DFT results

Crystal & Space group & Case & Theory & Remark & Result \\
\hline
monoclinic Zn2Ge2As3P & C2 & point defect O_As, site 2a at 0 0.74 0, in the growth that favours it most & r2SCAN with HSE06 band edges & further charges may be stable & formation energy with Fermi level in mid gap 2.11 eV \\
monoclinic gallium(III) oxide & - & O_i–O_i complex & HSE06 & O_i–O_i(-4) may not be converged & binding energy (positive if they attract) (O_i(-2) + O_i(-2) → O_i–O_i(-4)) -0.11 eV \\
orthorhombic Ca6Ni2Ag & Immm & - & r2SCAN & - & nearest neighbours (Ni–Ni) 2.29 Å; nearest neighbours (Ca–Ni) 2.88 Å; nearest neighbours (Ca–Ag) 3.08 Å \\
SiSe2 & P21/c & interstitial Si, in the growth that favours it most & r2SCAN+rVV10 with HSE06 band edges & - & formation energy with Fermi level at valence band top (charge +3) 0.52 eV; formation energy with Fermi level at valence band top (charge +2) 0.16 eV; formation energy with Fermi level at valence band top (charge +1) 1.20 eV; formation energy with Fermi level at valence band top (charge 0) 2.28 eV; formation energy with Fermi level at valence band top (charge -1) 4.78 eV; formation energy with Fermi level at valence band top (charge -2) 7.59 eV \\